Computed values

[r2SCAN] InGaZnO4 (amorphous, low density, 5.53 g/cm³), O atom (bonded to 3 Ga; 3.48 Å from the defect) at interstitial H (charge -1; as a hydroxyl; nearest metals In at 2.6 Å, Ga at 2.6 Å, Ga at 3.1 Å, In at 3.3 Å and Ga at 3.4 Å) (remark: not checked against measurements; a learned potential made the glass; metals trap two of the electrons, and in HSE06 such forms are almost never as stable as charge +1; without the cell's charged background, about 0.2 eV higher per unit of positive charge; with the core hole its sign may differ): initial-state chemical shift of the O 1s binding energy from its mean in the defect-free film = 0.64 eV, initial-state contribution to the O 1s binding energy shift, referenced to the same atom with no defect present = -0.23 eV
[r2SCAN] amorphous In-Ga-Zn oxide (In:Ga:Zn = 4:1:1), O atom (neighbours In at 2.03 Å (which has 5 O), In at 2.09 Å (5 O), In at 2.19 Å (6 O); 2.68 Å from the defect) at an O vacancy (charge +2; the missing O was bonded to 3 In and 1 Ga; nearest metals Ga at 2.1 Å, In at 2.5 Å, In at 2.5 Å, In at 2.6 Å and Zn at 2.8 Å) (remark: not checked against measurements; a learned potential made the glass; without the cell's charged background, about 0.2 eV higher per unit of positive charge; with the core hole its sign may differ): initial-state chemical shift of the O 1s binding energy from its mean in the defect-free film = -0.06 eV, initial-state contribution to the O 1s binding energy shift, referenced to the same atom with no defect present = 0.63 eV
[r2SCAN] amorphous In-Ga-Zn oxide (In:Ga:Zn = 2:1:3), O atom (of a hydroxyl; neighbours Zn at 2.01 Å (which has 4 O), Zn at 2.12 Å (4 O), In at 2.34 Å (5 O); H at 0.972 Å; 0.97 Å from the defect) at interstitial H (charge -1; as a hydroxyl; nearest metals Zn at 2.4 Å, Zn at 2.6 Å, In at 2.7 Å, In at 2.7 Å and Zn at 2.8 Å) (remark: not checked against measurements; a learned potential made the glass; it may ionize in a larger cell; metals trap two of the electrons, and in HSE06 such forms are almost never as stable as charge +1; includes a lasting rearrangement of the glass; without the cell's charged background, about 0.2 eV higher per unit of positive charge; with the core hole its sign may differ): initial-state chemical shift of the O 1s binding energy from its mean in the defect-free film = 0.84 eV, initial-state contribution to the O 1s binding energy shift, referenced to the same atom with no defect present = 0.94 eV
[r2SCAN] amorphous indium zinc oxide with an atomic In:Zn ratio of 1:1, O atom (bonded to 4 In; 3.35 Å from the defect) at interstitial H (charge -1; as H on metal; nearest metals In at 1.7 Å, In at 1.9 Å, In at 2.7 Å, In at 2.8 Å and In at 3.4 Å) (remark: not checked against measurements; a learned potential made the glass; usually not the lowest form at this charge; without the cell's charged background, about 0.2 eV higher per unit of positive charge; with the core hole its sign may differ): initial-state chemical shift of the O 1s binding energy from its mean in the defect-free film = 0.53 eV, initial-state contribution to the O 1s binding energy shift, referenced to the same atom with no defect present = -0.11 eV
[r2SCAN] amorphous phase of In-Ga-Zn-O with 1:1:2 cation stoichiometry, O atom (bonded to 1 In, 1 Ga and 2 Zn; to 1 In, 1 Ga and 1 Zn without the defect; 3.72 Å from the defect) at an O vacancy holding two H (charge 0; as two H on metals; the missing O was bonded to 2 In and 2 Zn; nearest metals Zn at 2.1 Å, Zn at 2.2 Å, In at 2.2 Å, In at 2.5 Å and Zn at 3.5 Å) (remark: not checked against measurements; a learned potential made the glass; with the core hole its sign may differ): initial-state chemical shift of the O 1s binding energy from its mean in the defect-free film = -0.26 eV, initial-state contribution to the O 1s binding energy shift, referenced to the same atom with no defect present = 0.04 eV
[r2SCAN] amorphous phase of In-Ga-Zn-O with 2:2:1 cation stoichiometry, O atom (bonded to 3 In and 1 Zn; 2.48 Å from the defect) at interstitial H (charge +1; as a hydroxyl; nearest metals In at 2.5 Å, In at 2.7 Å, In at 2.7 Å, In at 2.7 Å and Zn at 2.7 Å) (remark: not checked against measurements; a learned potential made the glass; includes a lasting rearrangement of the glass; without the cell's charged background, about 0.2 eV higher per unit of positive charge; with the core hole its sign may differ): initial-state chemical shift of the O 1s binding energy from its mean in the defect-free film = -0.20 eV, initial-state contribution to the O 1s binding energy shift, referenced to the same atom with no defect present = -0.05 eV
[r2SCAN] amorphous phase of In-Ga-Zn-O with 4:2:3 cation stoichiometry, O atom (neighbours Ga at 1.82 Å (which has 4 O), Ga at 1.85 Å (4 O), In at 2.07 Å (5 O); 2.33 Å from the defect) at an O vacancy (charge +2; the missing O was bonded to 2 In, 1 Ga and 1 Zn; nearest metals Ga at 2.0 Å, In at 2.1 Å, In at 2.5 Å, Zn at 2.6 Å and Zn at 3.2 Å) (remark: not checked against measurements; a learned potential made the glass; without the cell's charged background, about 0.2 eV higher per unit of positive charge; with the core hole its sign may differ): initial-state chemical shift of the O 1s binding energy from its mean in the defect-free film = 0.22 eV, initial-state contribution to the O 1s binding energy shift, referenced to the same atom with no defect present = 0.62 eV
[r2SCAN] amorphous Ga-Zn oxide (Ga:Zn = 5:1), O atom (bonded to 3 Ga; 2.40 Å from the defect) at interstitial H (charge -1; as H on metal; nearest metals Ga at 1.5 Å, Ga at 2.0 Å, Ga at 3.2 Å, Zn at 3.3 Å and Ga at 3.6 Å) (remark: not checked against measurements; a learned potential made the glass; usually not the lowest form at this charge; includes a lasting rearrangement of the glass; without the cell's charged background, about 0.2 eV higher per unit of positive charge; with the core hole its sign may differ): initial-state chemical shift of the O 1s binding energy from its mean in the defect-free film = 0.30 eV, initial-state contribution to the O 1s binding energy shift, referenced to the same atom with no defect present = -0.42 eV
[r2SCAN] amorphous indium gallium oxide with an atomic In:Ga ratio of 1:2, O atom (bonded to 2 In and 1 Ga; 3.93 Å from the defect) at an O vacancy holding two H (charge +2; as one H on metal and a hydroxyl; the missing O was bonded to 1 In and 2 Ga; nearest metals Ga at 1.8 Å, In at 2.1 Å, Ga at 2.2 Å, In at 3.3 Å and Ga at 3.6 Å) (remark: not checked against measurements; a learned potential made the glass; the structure isn't a minimum in HSE06; without the cell's charged background, about 0.2 eV higher per unit of positive charge; with the core hole its sign may differ): initial-state chemical shift of the O 1s binding energy from its mean in the defect-free film = 0.10 eV, initial-state contribution to the O 1s binding energy shift, referenced to the same atom with no defect present = 0.12 eV
[r2SCAN] amorphous phase of In-Ga-Zn-O with 2:3:1 cation stoichiometry, O atom (bonded to 2 In and 1 Ga; 1.66 Å from the defect) at interstitial H (charge -1; as a hydroxyl; nearest metals Zn at 2.4 Å, In at 2.5 Å, In at 2.5 Å, In at 2.6 Å and In at 2.9 Å) (remark: not checked against measurements; a learned potential made the glass; metals trap two of the electrons, and in HSE06 such forms are almost never as stable as charge +1; includes a lasting rearrangement of the glass; without the cell's charged background, about 0.2 eV higher per unit of positive charge; with the core hole its sign may differ): initial-state chemical shift of the O 1s binding energy from its mean in the defect-free film = 0.15 eV, initial-state contribution to the O 1s binding energy shift, referenced to the same atom with no defect present = 0.12 eV
[r2SCAN] a-Ga2O3, O atom (bonded to 3 Ga; 3.53 Å from the defect) at an O vacancy holding two H (charge 0; as two H on metals; the missing O was bonded to 3 Ga; nearest metals Ga at 1.8 Å, Ga at 1.8 Å, Ga at 2.5 Å, Ga at 3.1 Å and Ga at 3.5 Å) (remark: not checked against measurements; a learned potential made the glass; with the core hole its sign may differ): initial-state chemical shift of the O 1s binding energy from its mean in the defect-free film = 0.06 eV, initial-state contribution to the O 1s binding energy shift, referenced to the same atom with no defect present = 0.07 eV
[r2SCAN] amorphous indium gallium oxide with an atomic In:Ga ratio of 1:1, O atom (bonded to 2 In and 1 Ga; 3.74 Å from the defect) at interstitial H (charge -1; as a hydroxyl; nearest metals Ga at 2.5 Å, In at 2.7 Å, Ga at 2.8 Å, In at 3.1 Å and Ga at 3.3 Å) (remark: not checked against measurements; a learned potential made the glass; it may ionize in a larger cell; metals trap two of the electrons, and in HSE06 such forms are almost never as stable as charge +1; includes a lasting rearrangement of the glass; without the cell's charged background, about 0.2 eV higher per unit of positive charge; with the core hole its sign may differ): initial-state chemical shift of the O 1s binding energy from its mean in the defect-free film = -0.33 eV, initial-state contribution to the O 1s binding energy shift, referenced to the same atom with no defect present = -0.14 eV
[r2SCAN] amorphous gallium zinc oxide with an atomic Ga:Zn ratio of 2:1, O atom (bonded to 2 Ga and 2 Zn; 3.19 Å from the defect) at an O vacancy (charge +2; the missing O was bonded to 1 Ga and 2 Zn; nearest metals Ga at 1.9 Å, Zn at 2.9 Å, Ga at 2.9 Å, Zn at 3.0 Å and Zn at 3.1 Å) (remark: not checked against measurements; a learned potential made the glass; without the cell's charged background, about 0.2 eV higher per unit of positive charge; with the core hole its sign may differ): initial-state chemical shift of the O 1s binding energy from its mean in the defect-free film = 0.57 eV, initial-state contribution to the O 1s binding energy shift, referenced to the same atom with no defect present = -0.35 eV
[r2SCAN] amorphous indium zinc oxide with an atomic In:Zn ratio of 1:2, O atom (bonded to 1 In and 3 Zn; 3.21 Å from the defect) at an O vacancy holding one H (charge +1; as H on metal; the missing O was bonded to 1 In and 2 Zn; nearest metals Zn at 1.9 Å, In at 2.0 Å, Zn at 2.0 Å, In at 3.2 Å and Zn at 3.3 Å) (remark: not checked against measurements; a learned potential made the glass; without the cell's charged background, about 0.2 eV higher per unit of positive charge; with the core hole its sign may differ): initial-state chemical shift of the O 1s binding energy from its mean in the defect-free film = 0.37 eV, initial-state contribution to the O 1s binding energy shift, referenced to the same atom with no defect present = 0.08 eV
[r2SCAN] amorphous indium gallium oxide with an atomic In:Ga ratio of 3:1, O atom (bonded to 2 In and 1 Ga; to 3 In and 1 Ga without the defect; 3.07 Å from the defect) at an O vacancy holding one H (charge -1; as H on metal; the missing O was bonded to 2 In and 1 Ga; nearest metals In at 2.0 Å, In at 2.0 Å, In at 3.4 Å, In at 3.4 Å and In at 3.5 Å) (remark: not checked against measurements; a learned potential made the glass; metals trap two of the electrons, and in HSE06 such forms are almost never as stable as charge +1; without the cell's charged background, about 0.2 eV higher per unit of positive charge; with the core hole its sign may differ): initial-state chemical shift of the O 1s binding energy from its mean in the defect-free film = -0.15 eV, initial-state contribution to the O 1s binding energy shift, referenced to the same atom with no defect present = -0.43 eV
[r2SCAN] amorphous In-Ga oxide (In:Ga = 2:1), O atom (bonded to 2 In and 2 Ga; 3.89 Å from the defect) at interstitial H (charge -1; as a hydroxyl; nearest metals Ga at 2.3 Å, In at 2.6 Å, Ga at 2.7 Å, In at 3.0 Å and Ga at 3.5 Å) (remark: not checked against measurements; a learned potential made the glass; it may ionize in a larger cell; metals trap two of the electrons, and in HSE06 such forms are almost never as stable as charge +1; includes a lasting rearrangement of the glass; without the cell's charged background, about 0.2 eV higher per unit of positive charge; with the core hole its sign may differ): initial-state chemical shift of the O 1s binding energy from its mean in the defect-free film = 0.37 eV, initial-state contribution to the O 1s binding energy shift, referenced to the same atom with no defect present = 0.13 eV
[r2SCAN] amorphous phase of In-Ga-Zn-O with 3:1:2 cation stoichiometry, O atom (bonded to 3 In and 1 Ga; 2.35 Å from the defect) at interstitial H (charge -1; as H on metal; nearest metals In at 1.8 Å, Ga at 2.2 Å, Zn at 2.3 Å, In at 3.1 Å and In at 3.3 Å) (remark: not checked against measurements; a learned potential made the glass; usually not the lowest form at this charge; without the cell's charged background, about 0.2 eV higher per unit of positive charge; with the core hole its sign may differ): initial-state chemical shift of the O 1s binding energy from its mean in the defect-free film = 0.01 eV, initial-state contribution to the O 1s binding energy shift, referenced to the same atom with no defect present = -0.19 eV
[r2SCAN] amorphous phase of In-Ga-Zn-O with 3:1:1 cation stoichiometry, O atom (bonded to 3 In and 1 Ga; 3.35 Å from the defect) at interstitial H (charge +1; as a hydroxyl; nearest metals In at 2.5 Å, In at 2.8 Å, In at 2.9 Å, In at 3.1 Å and In at 3.1 Å) (remark: not checked against measurements; a learned potential made the glass; without the cell's charged background, about 0.2 eV higher per unit of positive charge; with the core hole its sign may differ): initial-state chemical shift of the O 1s binding energy from its mean in the defect-free film = 0.50 eV, initial-state contribution to the O 1s binding energy shift, referenced to the same atom with no defect present = 0.20 eV
[r2SCAN] amorphous In-Ga-Zn oxide (In:Ga:Zn = 1:1:4), O atom (bonded to 1 In and 3 Zn; 2.77 Å from the defect) at interstitial H (charge -1; as a hydroxyl; nearest metals Zn at 2.5 Å, Zn at 2.6 Å, In at 2.7 Å, In at 2.8 Å and Zn at 2.9 Å) (remark: not checked against measurements; a learned potential made the glass; it may ionize in a larger cell; metals trap two of the electrons, and in HSE06 such forms are almost never as stable as charge +1; without the cell's charged background, about 0.2 eV higher per unit of positive charge; with the core hole its sign may differ): initial-state chemical shift of the O 1s binding energy from its mean in the defect-free film = -0.17 eV, initial-state contribution to the O 1s binding energy shift, referenced to the same atom with no defect present = 0.07 eV
[r2SCAN] amorphous Ga-Zn oxide (Ga:Zn = 1:2), O atom (bonded to 4 Zn; 3.67 Å from the defect) at interstitial H (charge -1; as a hydroxyl; nearest metals Zn at 2.4 Å, Ga at 2.5 Å, Zn at 2.5 Å, Zn at 2.5 Å and Ga at 3.0 Å) (remark: not checked against measurements; a learned potential made the glass; metals trap two of the electrons, and in HSE06 such forms are almost never as stable as charge +1; without the cell's charged background, about 0.2 eV higher per unit of positive charge; with the core hole its sign may differ): initial-state chemical shift of the O 1s binding energy from its mean in the defect-free film = -0.09 eV, initial-state contribution to the O 1s binding energy shift, referenced to the same atom with no defect present = -0.01 eV
[r2SCAN] amorphous phase of In-Ga-Zn-O with 2:1:1 cation stoichiometry, O atom (bonded to 2 In and 1 Ga; 3.96 Å from the defect) at interstitial H (charge -1; as H on metal; nearest metals Zn at 1.7 Å, In at 2.0 Å, Ga at 2.7 Å, In at 3.2 Å and In at 3.3 Å) (remark: not checked against measurements; a learned potential made the glass; usually not the lowest form at this charge; without the cell's charged background, about 0.2 eV higher per unit of positive charge; with the core hole its sign may differ): initial-state chemical shift of the O 1s binding energy from its mean in the defect-free film = -0.53 eV, initial-state contribution to the O 1s binding energy shift, referenced to the same atom with no defect present = 0.00 eV